DFT results

amorphous gallium zinc oxide with an atomic Ga:Zn ratio of 1:5, O atom (bonded to 1 Ga and 2 Zn; 3.35 Å from the defect) at interstitial H (charge -1; as a hydroxyl; nearest metals Zn at 2.3 Å, Zn at 2.4 Å, Ga at 2.5 Å, Zn at 2.5 Å and Zn at 2.6 Å) | r²SCAN (remark: not checked against measurements; a learned potential made the glass; it may ionize in a larger cell; metals trap two of the electrons, and in HSE06 such forms are almost never as stable as charge +1; includes a lasting rearrangement of the glass; without the cell's charged background, about 0.2 eV higher per unit of positive charge; with the core hole its sign may differ) | O 1s binding energy shift without final-state effects, relative to the O average in the defect-free film: -0.24 eV | initial-state contribution to the O 1s binding energy shift, referenced to the same atom with no defect present: -0.08 eV
non-crystalline In–Ga–Zn oxide with [In]:[Ga]:[Zn] = 1:1:4, O atom (bonded to 2 In and 2 Zn; 2.70 Å from the defect) at interstitial H (charge -1; as H on metal; nearest metals Zn at 1.7 Å, In at 1.8 Å, Zn at 2.6 Å, Ga at 3.2 Å and Zn at 3.2 Å) | r²SCAN (remark: such values missed their lab check; a learned potential made the glass; usually not the lowest form at this charge) | nuclear quadrupole coupling constant C_Q of ¹⁷O: -2.79 MHz | electric field gradient asymmetry parameter: 0.07
(Zn, Hf)-codoped w-AlN with Zn on 16.7% and Hf on 16.7% of cation sites, (0001) film, equibiaxial strain -2%, one SQS realization (Al₃₂Zn₈Hf₈N₄₈), single polarization domain | r²SCAN (remark: the same calculation in r2SCAN+rVV10 missed its lab check) | clamped-film piezoelectric coefficient d33,f along the film normal: 4.92 pm/V
alpha-Al2O3 [R-3c], Y on Al's site, in its lowest form at each charge | HSEsol (remark: not checked against measurements) | transition level ε(0/+1) measured from the VBM: 0.37 eV | pressure coefficient of the (+1/0) charge transition level with respect to the valence band edge: -6 meV/GPa | pressure dependence of the (+1/0) level depth below E_C, d(E_C − E_T)/dP: 55 meV/GPa
dissociation of adsorbed CH₃CCHC(CH₃)O into CH₃CCHCCH₃* and O* on Al-terminated RuAl(100) | harmonic transition-state theory on optB88-vdW//rev-vdW-DF2 (remark: the same calculation in rev-vdW-DF2 missed its lab check on barriers) | base-10 logarithm of the forward reaction rate constant in s⁻¹ at 200 °C: 8.9 | base-10 logarithm of the forward reaction rate constant in s⁻¹ at 300 °C: 9.6 | base-10 logarithm of the forward reaction rate constant in s⁻¹ at 400 °C: 10.2 | log10(k_rev/s⁻¹) at 300 °C, per site at unit coverages: 3.6
5-layer stack of BN in Ab Ca Ac Ba Ab stacking, atomic planes listed from the bottom, A/B/C for anions and a/b/c for cations | LDA (remark: not checked against measurements) | average electrostatic potential at the atoms of layer 2 relative to those of layer 1 (layers numbered from the bottom): -129.4 mV | average electrostatic potential at the atoms of layer 3 relative to those of layer 2 (layers numbered from the bottom): -6.9 mV | average electrostatic potential at the atoms of layer 4 relative to those of layer 3 (layers numbered from the bottom): -143.3 mV | average electrostatic potential at the atoms of layer 5 relative to those of layer 4 (layers numbered from the bottom): -19.6 mV
a-Si₃N₄ with an areal density of 4.3 per nm² for NH₂ and 4.3 per nm² for NH, reaction [C7H5O2]* + HfCl4 → Cl* + [C7H5O2]HfCl3 at a full inhibitor layer of benzoic acid (bound by PhCOOH + NH2* → C7H5O2* + NH3; 4.3 per nm²), less one molecule per cell,, in-plane cell area 1.16 nm² | r²SCAN+rVV10 (remark: one patch of a glass that a learned potential made; the slab has a lower form) | reacting Hf···O separation at the transition state: 2.23 Å | reacting Cl···Si separation at the transition state: 2.36 Å | reacting Hf···Cl separation at the transition state: 2.58 Å | reacting O···Si separation at the transition state: 2.00 Å
monoclinic HfO2 [P21/c], interstitial Hf, net spin 0 μB at charge +4 and 1 μB at charge +3 | r²SCAN (remark: the host also self-traps holes; such energies were too low in their lab check) | classical (Franck-Condon) emission energy for radiative hole capture at charge +3: 1.69 eV | vertical excitation energy from the VBM to the defect level, initial charge state +4: 3.29 eV